monoclinic Ca2(O2)Br3 (C2/m) was studied in r2SCAN+rVV10, where its volume equals 23.4 Å³/atom.

Within r2SCAN, Ba2Al2Ge2P (C2/m) is found to have a plasma frequency of 2.69 eV, a rms Fermi velocity of 3.66 ×10⁵ m/s, a resistivity times mean free path of 26.6 ×10⁻¹⁶ Ω m², a lowest plasma frequency of 1.88 eV, a highest plasma frequency of 3.42 eV and a resistivity times mean free path along best axis of 17.3 ×10⁻¹⁶ Ω m².

Ba3CaMg4 (P4/mmm) was studied in r2SCAN, where its interband ε2 (3 eV) equals 6.4 and its interband ε2 (5 eV) equals 2.1.

Within r2SCAN+rVV10, Bi4VTe7 (P-3m1) is found to have a gap slope with pressure of 35.5 meV/GPa, a theoretical gap slope with log volume of -1.04 eV, a theoretical least direct gap slope with log volume of -0.01 eV, a log moment slope with log volume of 0.03 and a hydrostatic bulk modulus of 29.3 GPa.

Cs2NaTbCl6 (Fm-3m) was studied in r2SCAN+rVV10 shifted to the HSE06 gap (remark: 4f levels left out), where its refractive index at long wavelengths equals 1.68, its electronic permittivity equals 2.81, its refractive index at 589 nm equals 1.70, its Abbe number equals 45, its onset of direct absorption at 1 per μm equals 6.72 eV and its theoretical onset above band gap equals 0.17 eV.

Within r2SCAN, orthorhombic Eu(NH3)(BH4)2 (Pnma) is found to have a nearest neighbours (N–H) of 1.02 Å, a nearest neighbours (H–B) of 1.21 Å and a nearest neighbours (H–Eu) of 2.45 Å.

monoclinic Hf2TiTe4 (C2/m) was studied in r2SCAN+rVV10, where its energy of formation equals -0.89 eV/atom.

rhombohedral Ba3SrY2Sb2O12 (R3) was studied in r2SCAN, where its electrons per atom (filled shells, Sb 5p) equals 1.1, its band centre from the valence band top (filled shells, Sb 5p) equals -3.96 eV, its electrons per atom (filled shells, O 2p) equals 5.1 and its band centre from the valence band top (filled shells, O 2p) equals -1.61 eV.